Within HSE06, a (110) film of HfZr2Ag (about 9 Å thick) is found to have a work function of 3.9 eV.

AgAl3As2Se2 [P-4m2, No. 115] was studied in LDA, where its energy of formation equals -0.5 eV/atom.

Within PBEsol, InAl5PAs5 [Cm, No. 8] is found to have a volume of 23 Å³/atom.

Neutral H in an interstitial position in NbVCu2Ge4 [P4mm, No. 99] (periodic cell with 32 atoms) was studied in LDA, where its density of states within about 0.4 eV of the Fermi level equals 0.360 states/eV per atom.

Ag8Al(001) [I4/mmm, No. 139] (d_slab = 8.1 Å) was studied in r2SCAN+SOC (remark: doubtful: the k-mesh, or the interpolation on it, may be too coarse), where its density of states within about 0.2 eV of the Fermi level equals 0.363 states/eV per atom.

A neutral Pt vacancy (8-fold site) in Ca2Pt3AlGe4 [P-4m2, No. 115] (30-atom supercell, referenced to the pure elements) was studied in r2SCAN, where its defect formation energy equals 2.0 eV.

Within LDA, U2SbN2(11-20) [P-3m1, No. 164] (d_slab = 5.7 Å) is found to have a calculated band gap of 0.0 eV.

ZrTiS4 [C2/m] was studied in HSE06+D3(BJ), where its calculated widest gap near the Fermi level equals 1.083 eV and its calculated gap between filled and empty levels equals 1.083 eV.